First-principles data

Task: estimate the ensemble Monte Carlo (on r2SCAN's valleys corrected by HSE06, with an input set by hand) result for chalcopyrite MgSiAs2 (bands: hse06, direction: fastest, kelvin: 300, field: 100, length: 50, height: 0.53) (remark: with an input chosen by hand).
Answer: average electron transit velocity for the first 50 nm traveled in a 100 kV/cm field 1.84 10⁷ cm/s and electron drift mobility in the field direction from Monte Carlo simulation 570 cm² V⁻¹ s⁻¹

Q: What does ensemble Monte Carlo (on r2SCAN's valleys corrected by HSE06) give for CuCdAlS3 [C2221] (bands: hse06, direction: fastest, kelvin: 300, field: 100, length: 50)?
A: The average electron transit velocity for the first 50 nm traveled in a 100 kV/cm field is 2.15 10⁷ cm/s and the electron drift mobility in the field direction from Monte Carlo simulation is 510 cm² V⁻¹ s⁻¹.